DFT results

Task: estimate the HSE06 result for Mg4Se3S (P-43m).
Answer: computed energy gap 3.74 eV

Task: estimate the sX-LDA result for GeBiSbSe4 (#8).
Answer: computed energy gap 0.30 eV

Q: What does HSE06 give for Cd3Hg2SSe4 (#160) (+1% [0001] uniaxial strain)?
A: The computed energy gap is 0.56 eV.

Q: What does PBEsol+DMFT give for the Mn-Fe compound MnFe15 (#221)?
A: The computed energy gap is 0.00 eV.

Q: What does HSE06 give for the tungsten manganese aluminum boride WMn2AlB4 (#47)?
A: The computed energy gap is 0.00 eV.

Task: estimate the GW (G₀W₀@PBEsol) result for Ga3AlPAs3 (#156) (ε_biax = +2% in the (10-10) plane).
Answer: computed energy gap 1.39 eV

Q: What does HSE06 give for Y3Ru2Al (P4/mmm)?
A: The computed energy gap is 0.00 eV.

Q: What does PBEsol+DMFT give for the Ta-Mn-Ni-Rh compound TaMnNi5Rh (#47) (-0.8% [010] uniaxial strain)?
A: The computed energy gap is 0.00 eV.

Q: What does PBEsol give for the gadolinium ruthenium oxide Gd3RuO7 (#63) (ε_biax = -2.25% in the (010) plane)?
A: The computed energy gap is 0.00 eV.

Task: estimate the r2SCAN result for the Ru-Pt compound RuPt (#123).
Answer: computed energy gap 0.00 eV

Task: estimate the r2SCAN result for the Mn-Rh-Ni-Al compound MnRhNiAl (#47).
Answer: computed energy gap 0.00 eV

Task: estimate the PBEsol+SOC result for the nickel aluminum silicide Ni3Al3Si (#166).
Answer: computed energy gap 0.00 eV